Calculated properties

crystal & symmetry & case & functional & remark & surface energy γ [J/m²] \\
\hline
Ca3PdZn8 & No. 12 & (100) face, 4.4 Å film & DFT (r2SCAN) & - & 0.89 \\
MgNb2Rh3 & No. 123 & (110) face, 8.3 Å film & hybrid DFT (HSE06) & doubtful: it includes the strain energy of another functional's geometry & 2.08 \\
IrRhGe4 & No. 141 & (110) face, 6.2 Å film & DFT (LDA) & doubtful: it includes the strain energy of another functional's geometry & 1.32 \\
HoOH & F-43m & (110) surface, 5.5 Å film & DFT (r2SCAN) & - & 1.14 \\
RuNi2Cu2Al5 & No. 123 & (110) face, 6.3 Å film & PET-OMat-S (machine-learned potential) & - & 1.47 \\
AuNiSb & F-43m & (110) surface, 8.5 Å film & DFT-PBEsol & - & 1.03 \\
Pd4AuSn & No. 12 & (010) face, 7.9 Å film & DFT (r2SCAN) & - & 1.47 \\
Mo2AsS2 & No. 11 & (110) face, 11.2 Å film & HISS & doubtful: it includes the strain energy of another functional's geometry & 1.82 \\
Pb2HgS3 & No. 12 & (100) face, 18.0 Å film & DFT (r2SCAN) & - & 0.37 \\
CaZn2Sn2 & No. 139 & (100) face, 4.5 Å film & DFT-PBEsol & - & 0.59 \\
SrGaAlSe4 & P4/nbm & (100) surface, 15.3 Å film & hybrid DFT (HSE06) & - & 0.21 \\
NbMnRuIr & No. 216 & (110) face, 8.7 Å film & hybrid DFT (HSE06) & doubtful: it includes the strain energy of another functional's geometry & 2.72 \\
Sr2PdAg & P21/m & (010) surface, 6.9 Å film & HISS & doubtful: it includes the strain energy of another functional's geometry & 0.61 \\
Sc3Pt2 & No. 164 & (10-10) face, 15.7 Å film & DFT (LDA) & doubtful: it includes the strain energy of another functional's geometry & 1.95 \\
Ba2In2Bi2P & No. 12 & (010) face, 8.6 Å film & HISS & doubtful: it includes the strain energy of another functional's geometry & 0.41 \\
Ti6Ir5 & No. 65 & (010) face, 19.0 Å film & DFT-PBEsol & - & 2.15 \\
Li2UBr6 & No. 12 & (110) face, 11.4 Å film & r2SCAN+SOC & doubtful: it includes the strain energy of another functional's geometry & 0.04 \\
Ta4Mo & I4/m & (100) surface, 18.2 Å film & PET-OMAD-S (machine-learned potential) & - & 3.10 \\
YGe2NbO6 & No. 38 & (010) face, 9.3 Å film & DFT (LDA) & doubtful: it includes the strain energy of another functional's geometry & 0.83 \\
Zr2AgAl2 & P4/mbm & (100) surface, 16.6 Å film & hybrid DFT (HSE06) & doubtful: it includes the strain energy of another functional's geometry & 1.92 \\
MnFeB2 & No. 38 & (010) face, 7.2 Å film & PET-OMat-S (machine-learned potential) & - & 3.15 \\
Ti2MoAu & No. 123 & (110) face, 9.1 Å film & hybrid DFT (HSE06) & doubtful: it includes the strain energy of another functional's geometry & 2.07 \\
MoPt & No. 123 & (101) face, 9.0 Å film & LDA (VWN) & doubtful: it includes the strain energy of another functional's geometry & 2.58 \\
CoPd2 & No. 71 & (001) face, 16.2 Å film & EAM (force field) & - & 1.88 \\